Calculated properties

Crystal & Case & Method & Remark & Result \\
\hline
amorphous Si3N4 with 4.3 NH2 and 4.3 NH per nm² & reaction N-H* + MoO2Cl2 → N-MoO2Cl* + HCl at a full inhibitor layer of benzotriazole (bound by benzotriazole + NH2* → C6H4N3* + NH3; 3.4 per nm²), 1.16 nm² cell, gas at 10 Pa & transition-state theory on rev-vdW-DF2//r2SCAN+rVV10 & not checked against measurements; a higher saddle may lie on the way; an unconfirmed saddle; its edge-sharing tetrahedra may be unusually reactive; one patch of a glass that a learned potential made; other bonds change too; the by-product is still bonded; the slab has a lower form; with estimated vibrations & lg(r$_{net}$ / s⁻¹) per site, competing pathways excluded, T = 250 °C -11.0; lg(r$_{net}$ / s⁻¹) per site, competing pathways excluded, T = 400 °C -8.7; lg(r$_{net}$ / s⁻¹) per site, competing pathways excluded, T = 550 °C -7.2 \\
hydroxylated rutile SnO2(110), with 4.7 terminal OH and 4.7 bridging OH per nm² & reaction OH* + BuSH → SBu* + H2O (BuSH = butanethiol), 1.29 nm² cell, gas at 10 Pa & transition-state theory on r2SCAN+rVV10 & this method missed its lab check on sticking probabilities; sensitive to the slab's thickness & lg(r$_{net}$ / s⁻¹) per site, competing pathways excluded, T = 150 °C -9.4; lg(r$_{net}$ / s⁻¹) per site, competing pathways excluded, T = 250 °C -7.9; lg(r$_{net}$ / s⁻¹) per site, competing pathways excluded, T = 350 °C -6.9; lg(r$_{net}$ / s⁻¹) per site, competing pathways excluded, T = 450 °C -6.1 \\
a-SiO$_{2}$ (4.1 OH/nm²) bearing O-MoOF$_{3}$* from O-H* + MoOF$_{4}$ → O-MoOF$_{3}$* + HF & reaction MoOF3* + H2 → MoHOF2* + HF, 1.45 nm² cell, gas at 10 Pa & transition-state theory on rev-vdW-DF2//r2SCAN+rVV10 & not checked against measurements; one patch of a glass that a learned potential made; the slab has a lower form & lg(r$_{net}$ / s⁻¹) per site, competing pathways excluded, T = 150 °C -17.6; lg(r$_{net}$ / s⁻¹) per site, competing pathways excluded, T = 250 °C -13.8; lg(r$_{net}$ / s⁻¹) per site, competing pathways excluded, T = 350 °C -11.2; lg(r$_{net}$ / s⁻¹) per site, competing pathways excluded, T = 450 °C -9.3 \\
hydroxylated m-ZrO$_{2}$($\bar{1}$11) with 4.5 × 10¹⁴ bridging OH/cm² & reaction OH* + Hacac → acac* + H2O (Hacac = acetylacetone (enol)), 1.33 nm² cell, gas at 10 Pa & transition-state theory on ωB97M-V//r2SCAN+rVV10 & r2SCAN+rVV10 missed its lab check on sticking probabilities; an upper limit; no saddle was found; with estimated vibrations & lg(r$_{net}$ / s⁻¹) per site, competing pathways excluded, T = 150 °C 4.4; lg(r$_{net}$ / s⁻¹) per site, competing pathways excluded, T = 250 °C 4.4; lg(r$_{net}$ / s⁻¹) per site, competing pathways excluded, T = 350 °C 4.3; lg(r$_{net}$ / s⁻¹) per site, competing pathways excluded, T = 450 °C 4.3 \\
W (110), bare & reaction [C3H8N]* + Hf(NMe2)4 → NMe2* + [C3H8N]Hf(NMe2)3* (Hf(NMe2)4 = tetrakis(dimethylamido)hafnium) at a full inhibitor layer of trimethylamine (bound by NMe3 → C3H8N* + ½ H2; 3.4 per nm²), 1.48 nm² cell, gas at 10 Pa & transition-state theory on optB88-vdW//r2SCAN+rVV10 & not checked against measurements; a structure isn't fully relaxed; from a constrained structure, not a true saddle; the final products' energy is unknown; with estimated vibrations & lg(r$_{net}$ / s⁻¹) per site, competing pathways excluded, T = 150 °C -26.9; lg(r$_{net}$ / s⁻¹) per site, competing pathways excluded, T = 250 °C -23.1; lg(r$_{net}$ / s⁻¹) per site, competing pathways excluded, T = 350 °C -20.4 \\
a-Al$_{2}$O$_{3}$ (7.2 OH/nm²) & reaction Mo(C6H6)2 → Mo(C6H6)* + C6H6 at a full inhibitor layer of bis(dimethylamino)dimethylsilane (bound by SiMe2(NMe2)2 + H* → SiC4H12N* + C2H7N; 1.8 per nm²), less one molecule per cell,, 1.11 nm² cell, gas at 10 Pa & transition-state theory on r2SCAN+rVV10 & not checked against measurements; a structure isn't fully relaxed; from a constrained structure, not a true saddle; one patch of a glass that a learned potential made; the slab has a lower form; the true top may be higher; with estimated vibrations & lg(r$_{net}$ / s⁻¹) per site, competing pathways excluded, T = 150 °C -17.3; lg(r$_{net}$ / s⁻¹) per site, competing pathways excluded, T = 250 °C -13.3; lg(r$_{net}$ / s⁻¹) per site, competing pathways excluded, T = 350 °C -10.7 \\
a-HfO$_{2}$ (6.7 OH/nm²) & reaction O-H* + Ru(EtCp)(dmpd) → O-Ru(dmpd)* + EtCpH (Ru(EtCp)(dmpd) = (2,4-dimethylpentadienyl)(ethylcyclopentadienyl)ruthenium), 1.19 nm² cell, gas at 10 Pa & transition-state theory on ωB97M-V//r2SCAN+rVV10 & r2SCAN+rVV10 missed its lab check on sticking probabilities; crowded by its periodic images; one patch of a glass that a learned potential made; with estimated vibrations & lg(r$_{net}$ / s⁻¹) per site, competing pathways excluded, T = 150 °C -17.6; lg(r$_{net}$ / s⁻¹) per site, competing pathways excluded, T = 250 °C -12.3; lg(r$_{net}$ / s⁻¹) per site, competing pathways excluded, T = 350 °C -10.5; lg(r$_{net}$ / s⁻¹) per site, competing pathways excluded, T = 450 °C -9.3 \\
amorphous MoO3 with 4.1 OH per nm² (a model of molybdenum's native oxide) & reaction [C4H9O3P]H* + MoO2Cl2 → [C4H9O3P]MoO2Cl* + HCl at a full inhibitor layer of butylphosphonic acid (bound by BuPO3H2 + OH* → PC4H10O3* + H2O; 3.4 per nm²), less one molecule per cell,, 1.46 nm² cell, gas at 10 Pa & transition-state theory on rev-vdW-DF2//r2SCAN+rVV10 & not checked against measurements; a structure isn't fully relaxed; from a constrained structure, not a true saddle; one patch of a glass that a learned potential made; the reference layer relaxed to a lower form; with estimated vibrations & lg(r$_{net}$ / s⁻¹) per site, competing pathways excluded, T = 250 °C -2.7; lg(r$_{net}$ / s⁻¹) per site, competing pathways excluded, T = 400 °C -2.4; lg(r$_{net}$ / s⁻¹) per site, competing pathways excluded, T = 550 °C -2.1 \\
Ru (0001), bare & reaction MoO2Cl2 → MoO2Cl2* (between the inhibitors) at a full inhibitor layer of ethanol (bound by EtOH → C2H5O* + ½ H2; 5.7 per nm²), less one molecule per cell,, 1.57 nm² cell, gas at 10 Pa & transition-state theory on rev-vdW-DF2//r2SCAN+rVV10 & not checked against measurements; from a constrained structure, not a true saddle; the adsorbed precursor is ionized, so this holds only at about one per cell; the inhibitors move aside, over an unknown barrier; the product can fall back, so it assumes a further step that takes 1 s; the top may be a constrained point on the way into the layer; with estimated vibrations & lg(r$_{net}$ / s⁻¹) per site, competing pathways excluded, T = 250 °C 3.4; lg(r$_{net}$ / s⁻¹) per site, competing pathways excluded, T = 400 °C 0.2; lg(r$_{net}$ / s⁻¹) per site, competing pathways excluded, T = 550 °C -2.3 \\
bare TiSi$_{2}$(001) in the C54 phase & reaction C4H7O* → C3H7* + CO* at a full inhibitor layer of butanal (bound by butanal → C4H7O* + H*; 3.8 per nm²), 1.57 nm² cell & transition-state theory on r2SCAN+rVV10 & this method missed its lab check on layers' densities and losses; the product can fall back, so it assumes a further step that takes 1 s; the products may lie far above their lowest places; the slab has a lower form & lg(r$_{net}$ / s⁻¹) per site, competing pathways excluded, T = 150 °C -16.0; lg(r$_{net}$ / s⁻¹) per site, competing pathways excluded, T = 250 °C -12.9; lg(r$_{net}$ / s⁻¹) per site, competing pathways excluded, T = 350 °C -10.9; lg(r$_{net}$ / s⁻¹) per site, competing pathways excluded, T = 450 °C -9.4 \\
TiN(111) ending in a complete oxygen layer at the would-be nitrogen sites, with every third O atom bonded to H & reaction O-H* + Hf(NMe2)4 → O-Hf(NMe2)3* + HNMe2 (with further changes of bonds; Hf(NMe2)4 = tetrakis(dimethylamido)hafnium), 0.93 nm² cell, gas at 10 Pa & transition-state theory on r2SCAN+rVV10 & this method missed its lab check on sticking probabilities; a lower, reacted state exists; an upper limit; no saddle was found; other bonds change too & lg(r$_{net}$ / s⁻¹) per site, competing pathways excluded, T = 150 °C 4.1; lg(r$_{net}$ / s⁻¹) per site, competing pathways excluded, T = 250 °C 4.1; lg(r$_{net}$ / s⁻¹) per site, competing pathways excluded, T = 350 °C 4.0; lg(r$_{net}$ / s⁻¹) per site, competing pathways excluded, T = 450 °C 4.0 \\
Mo (110), bare & reaction MoO2Cl2 → MoO2Cl* + Cl* at a full inhibitor layer of trimethoxy(phenyl)silane (bound by SiPh(OMe)3 → SiC9H13O3* + ½ H2; 1.3 per nm²), 1.54 nm² cell, gas at 10 Pa & transition-state theory on r2SCAN+rVV10 & not checked against measurements; an unconfirmed saddle; the product can fall back, so it assumes a further step that takes 1 s; with estimated vibrations & lg(r$_{net}$ / s⁻¹) per site, competing pathways excluded, T = 250 °C 3.8; lg(r$_{net}$ / s⁻¹) per site, competing pathways excluded, T = 400 °C 3.1; lg(r$_{net}$ / s⁻¹) per site, competing pathways excluded, T = 550 °C 2.6 \\
Cu$_{2}$O(100) with 5.6×10¹⁴ cm⁻² bridging OH (copper native oxide model) & reaction [C5H7O2]* + Ru(tmm)(CO)3 → [C5H7O2]Ru(tmm)(CO)2* + CO (Ru(tmm)(CO)3 = tricarbonyl(trimethylenemethane)ruthenium) at a full inhibitor layer of acetylacetone (enol) (bound by Hacac + OH* → C5H7O2* + H2O; 2.8 per nm²), less one molecule per cell,, 1.43 nm² cell, gas at 10 Pa & transition-state theory on r2SCAN+rVV10 & not checked against measurements; an unconfirmed saddle; the separated products may be too high; with estimated vibrations & lg(r$_{net}$ / s⁻¹) per site, competing pathways excluded, T = 150 °C -19.8; lg(r$_{net}$ / s⁻¹) per site, competing pathways excluded, T = 250 °C -16.3; lg(r$_{net}$ / s⁻¹) per site, competing pathways excluded, T = 350 °C -13.9 \\
a-Ta$_{2}$O$_{5}$ (4.7 OH/nm²) & reaction O-H* + Ru(tmm)(CO)3 → O-Ru(CO)3(tmm·H)* (Ru(tmm)(CO)3 = tricarbonyl(trimethylenemethane)ruthenium) at a full inhibitor layer of bis(dimethylamino)dimethylsilane (bound by SiMe2(NMe2)2 + H* → SiC4H12N* + C2H7N; 3.1 per nm²), less one molecule per cell,, 1.27 nm² cell, gas at 10 Pa & transition-state theory on HSE06-D3(BJ)//r2SCAN+rVV10 & not checked against measurements; from a constrained structure, not a true saddle; one patch of a glass that a learned potential made; the product can fall back, so it assumes a further step that takes 1 s; the slab has a lower form; with estimated vibrations & lg(r$_{net}$ / s⁻¹) per site, competing pathways excluded, T = 150 °C -11.8; lg(r$_{net}$ / s⁻¹) per site, competing pathways excluded, T = 250 °C -12.3; lg(r$_{net}$ / s⁻¹) per site, competing pathways excluded, T = 350 °C -12.6 \\
a-InGaZnO$_{4}$ (6.9 OH/nm²) & reaction BuSH → SBu* + H* (by S-H scission; BuSH = butanethiol), 1.16 nm² cell, gas at 10 Pa & transition-state theory on rev-vdW-DF2//r2SCAN+rVV10 & this method missed its lab check on sticking probabilities; a lower path may exist; one patch of a glass that a learned potential made; the product can fall back, so it assumes a further step that takes 1 s; the slab has a lower form; with estimated vibrations & lg(r$_{net}$ / s⁻¹) per site, competing pathways excluded, T = 150 °C 2.8; lg(r$_{net}$ / s⁻¹) per site, competing pathways excluded, T = 250 °C 1.4; lg(r$_{net}$ / s⁻¹) per site, competing pathways excluded, T = 350 °C -1.0; lg(r$_{net}$ / s⁻¹) per site, competing pathways excluded, T = 450 °C -2.8 \\
silicon (100) surface, 2×1 dimer reconstruction, with one hydrogen atom on each dimer atom & reaction HfCpCl3 → Hf(C5H5)Cl2* + Cl* (opening one of the surface's Si-Si bonds; HfCpCl3 = trichloro(cyclopentadienyl)hafnium), 1.18 nm² cell, gas at 10 Pa & transition-state theory on rev-vdW-DF2//r2SCAN+rVV10 & this method missed its lab check on sticking probabilities; the product can fall back, so it assumes a further step that takes 1 s; with estimated vibrations & lg(r$_{net}$ / s⁻¹) per site, competing pathways excluded, T = 150 °C -21.5; lg(r$_{net}$ / s⁻¹) per site, competing pathways excluded, T = 250 °C -20.2; lg(r$_{net}$ / s⁻¹) per site, competing pathways excluded, T = 350 °C -19.3; lg(r$_{net}$ / s⁻¹) per site, competing pathways excluded, T = 450 °C -18.7 \\
Cu (111), bare & reaction triazole → C2H2N3* + H* (by C-H scission; triazole = 1,2,4-triazole), 0.88 nm² cell, gas at 10 Pa & transition-state theory on r2SCAN+rVV10 & this method missed its lab check on sticking probabilities; assumes that the H is carried off; with estimated vibrations & lg(r$_{net}$ / s⁻¹) per site, competing pathways excluded, T = 150 °C -0.5; lg(r$_{net}$ / s⁻¹) per site, competing pathways excluded, T = 250 °C -0.4; lg(r$_{net}$ / s⁻¹) per site, competing pathways excluded, T = 350 °C -0.3; lg(r$_{net}$ / s⁻¹) per site, competing pathways excluded, T = 450 °C -0.2 \\